When neutral V_{O} (2-fold site) in FeCsS2O8 (space group P-3) (supercell of 36 atoms) is calculated with r2SCAN meta-GGA (remark: not the ground state), the net spin magnetic moment per cell is 15 μB and the maximum local spin moment is 4.070 μB. We ran r2SCAN meta-GGA on Sc6Te3S2 (space group C2) (remark: doubtful: the cell and its end members may not have kept one structure) and found that its Sc6S5–Sc6Te5 mixing energy (C2/m endmembers as reference) is 34.71 meV/atom. We ran PET-MAD-S 1.6 (machine-learned potential) on PdMgSr (space group Pnma) and found that its incompressibility is 43 GPa. When SnTl2F2Br2Cl2 (space group C2/m) is calculated with rev-vdW-DF2, the volume per atom is 26.3 Å³/atom. We ran DFT (PBEsol) on Br_{O} in gadolinium vanadate (space group I41/amd) (1/24 substitution) and found that its ΔE_sub is 4.40 eV. We ran HSE06 hybrid DFT on the Sr2SbBr(1 0 1) surface (space group I41/amd) (5.8 Å slab) and found that its calculated minimum direct band gap is 1.937 eV. When ordered Hf0.5Zr0.5Mo2O8 (space group C2/m) is calculated with PET-MAD-S 1.6+D3(BJ) (machine-learned potential), the shear sound speed (polycrystalline) is 2.432 km/s and the elastic-constant Debye temperature T_D is 325.5 K. When the lutetium niobate(0 0 1) surface (space group C2/m) (13.5 Å slab) is calculated with HSE12, the E_vac − E_VBM is 8.75 eV.